r2SCAN run on SrY2Se4 (Fd-3m) (remark: without LO-TO splitting) finished: highest phonon wavenumber at q = 0 (without LO–TO splitting) = 214 cm^-1
PBEsol run on orthorhombic TiGeO4 (#26) finished: calculated VBM–CBM gap = 2.71 eV